r²SCAN predicts that Ag2Zn5 in #166 has a dNN(Ag–Zn) of 2.60 Å and a Zn–Zn nearest-neighbor distance of 2.65 Å.
r²SCAN+rVV10 gives AgMoBrCl6 in #1 an in-plane electron mass of 1.7 m_e, a conduction-band density-of-states effective mass of 2.2 m_e, a NC (300 K) of 8.1e+19 per cm³, an E_CB2 − E_CB1 of 0.09 eV, a hole eff. mass of 2.6 m_e and a hole eff. mass (in-plane) of 2.3 m_e.
r²SCAN gives Pa2O2Se in #164 a number of 6d electrons per protactinium atom in filled states of 1.9, a barycentre of the filled part of the Pa 6d band referenced to the Fermi energy of -5.01 eV, a number of 5f electrons per protactinium atom in filled states of 1.9, a barycentre of the filled part of the Pa 5f band referenced to the Fermi energy of -1.70 eV, a number of 2p electrons per oxygen atom in filled states of 4.5 and a barycentre of the filled part of the O 2p band referenced to the Fermi energy of -6.78 eV.
HSE06 gives C10H8N4O3S in #4 a calculated minimum direct band gap of 4.39 eV and a calculated electronic band gap Eg with SOC included of 4.25 eV.
r²SCAN gives V3Cr2Mn in #123 an orbital-resolved DOS at EF for V 3d (eV⁻¹ per V atom) of 0.74, an orbital-resolved DOS at EF for Cr 3d (eV⁻¹ per Cr atom) of 0.48 and an orbital-resolved DOS at EF for Mn 3d (eV⁻¹ per Mn atom) of 0.39.
r²SCAN gives TiPt7Si2 in I4/mmm an imaginary part of the interband dielectric function at 0.5 eV of 24, an imaginary part of the interband dielectric function at 0.75 eV of 29, an imaginary part of the interband dielectric function at 1 eV of 28, an imaginary part of the interband dielectric function at 1.25 eV of 27, an imaginary part of the interband dielectric function at 1.5 eV of 35 and an imaginary part of the interband dielectric function at 2 eV of 36.
r²SCAN predicts that NbNiCuIn in #216 has a dNN(Nb–Cu) of 2.68 Å, a dNN(Nb–Ni) of 2.68 Å and a dNN(Ni–In) of 2.68 Å.
r²SCAN gives Nb4VMo5 in P4/mmm a ⟨V_Bader⟩(Nb) of 14.9 Å3, a ⟨V_Bader⟩(V) of 11.4 Å3 and a ⟨V_Bader⟩(Mo) of 18.2 Å3.